Simulation summary

DFT (r2SCAN) gives Zr$_{3}$NiPd$_{3}$As$_{4}$ in Pm, monoclinic a states at the Fermi level per eV per atom of its element (Zr 4d) of 0.18, a states at the Fermi level per eV per atom of its element (Ni 3d) of 0.18, a states at the Fermi level per eV per atom of its element (Pd 4d) of 0.066, a states at the Fermi level per eV per atom of its element (As 4s) of 0.004 and a states at the Fermi level per eV per atom of its element (As 4p) of 0.069.

DFT (r2SCAN) gives ZrNiAl$_{4}$ in Cmcm, orthorhombic a states at the Fermi level per eV per atom of its element (Zr 4d) of 0.79, a states at the Fermi level per eV per atom of its element (Ni 3d) of 0.25 and a states at the Fermi level per eV per atom of its element (Al 3p) of 0.13.

DFT (r2SCAN) gives CuAuSe$_{4}$ in P2/c, monoclinic a states at the Fermi level per eV per atom of its element (Cu 3d) of 0.017, a states at the Fermi level per eV per atom of its element (Au 5d) of 0.010 and a states at the Fermi level per eV per atom of its element (Se 4p) of 0.019.

DFT (r2SCAN) gives SrPd$_{4}$Al$_{6}$ in P$\bar{6}$m2, hexagonal a states at the Fermi level per eV per atom of its element (Sr 4d) of 0.35, a states at the Fermi level per eV per atom of its element (Pd 4d) of 0.15 and a states at the Fermi level per eV per atom of its element (Al 3p) of 0.28.

DFT (r2SCAN) gives Y$_{4}$As$_{2}$PSe in P2/m, monoclinic a states at the Fermi level per eV per atom of its element (Y 4d) of 0.33, a states at the Fermi level per eV per atom of its element (As 4s) of 0.002, a states at the Fermi level per eV per atom of its element (As 4p) of 0.063, a states at the Fermi level per eV per atom of its element (P 3p) of 0.060 and a states at the Fermi level per eV per atom of its element (Se 4p) of 0.048.

DFT (r2SCAN) predicts that LaPd$_{2}$Ge$_{2}$ in I4/mmm, tetragonal has a states at the Fermi level per eV per atom of its element (La 5d) of 0.74, a states at the Fermi level per eV per atom of its element (La 4f) of 0.078, a states at the Fermi level per eV per atom of its element (Pd 4d) of 0.36, a states at the Fermi level per eV per atom of its element (Ge 4s) of 0.051 and a states at the Fermi level per eV per atom of its element (Ge 4p) of 0.40.

DFT (r2SCAN) predicts that Ni2GeP in Pnma has a states at the Fermi level per eV per atom of its element (Ni 3d) of 0.30, a states at the Fermi level per eV per atom of its element (Ge 4s) of 0.037, a states at the Fermi level per eV per atom of its element (Ge 4p) of 0.22 and a states at the Fermi level per eV per atom of its element (P 3p) of 0.22.

DFT (r2SCAN) gives NaAu4Ga2 in P21/c a states at the Fermi level per eV per atom of its element (Au 5d) of 0.063, a states at the Fermi level per eV per atom of its element (Ga 4s) of 0.081 and a states at the Fermi level per eV per atom of its element (Ga 4p) of 0.30.

DFT (r2SCAN) predicts that Zr2Ag3Al2 in Cmmm has a states at the Fermi level per eV per atom of its element (Zr 4d) of 0.89, a states at the Fermi level per eV per atom of its element (Ag 4d) of 0.061 and a states at the Fermi level per eV per atom of its element (Al 3p) of 0.15.

DFT (r2SCAN) gives Fe3ZnB2 in C2/m a states at the Fermi level per eV per atom of its element (Fe 3d) of 0.65, a states at the Fermi level per eV per atom of its element (Zn 3d) of 0.016 and a states at the Fermi level per eV per atom of its element (B 2p) of 0.14.

DFT (r2SCAN) predicts that Ti4Ta2WMo2 in P-1 has a states at the Fermi level per eV per atom of its element (Ti 3d) of 1.02, a states at the Fermi level per eV per atom of its element (Ta 5d) of 0.71, a states at the Fermi level per eV per atom of its element (W 5d) of 0.50 and a states at the Fermi level per eV per atom of its element (Mo 4d) of 0.45.

DFT (r2SCAN) predicts that DyAl in Pm$\bar{3}$m, cubic has a states at the Fermi level per eV per atom of its element (Dy 5d) of 0.40 and a states at the Fermi level per eV per atom of its element (Al 3p) of 0.13.